DFT results

BLYP+U run on anti-ThCr2Si2-type Gd2BiO2, -1% biaxial strain in the (001) plane finished: magnetic moment = 2.80 μB/atom
optB88-vdW run on InAl3N2Sb2 [Cm] finished: density of states within about 0.2 eV of the Fermi level = 0.227 states/eV per atom
DFT (PBEsol) run on BiPO4 [No. 63] finished: lowest optical phonon at the zone centre (negative if imaginary) = 12.01 cm⁻¹, mean electronic relative permittivity = 4.314, long-wavelength refractive index (mean over directions) = 2.077
DFT (PBEsol) run on TlAlMo2O8 [No. 164] finished: lowest optical phonon at the zone centre (negative if imaginary) = 26.87 cm⁻¹
MACE-MPA-0 (machine-learned potential) run on PtPdNi4 [No. 216], on the lattice of MnPdNi4 (remark: without LO-TO splitting) finished: highest zone-center phonon = 354 cm-1
GFN1-xTB (tight binding) run on InGa2N3 [No. 119], +1.5% uniaxial strain along [001] finished: volume = 14.2 Å³/atom
DFT (r2SCAN) run on Zr3Pd4As4 [I-42m], on the lattice of Zr3Pd4Sb4 finished: theoretical band gap = 0.62 eV
HSE06+D3(BJ) run on TiTeHBr [R3m] finished: electron effective mass = 0.80 m_e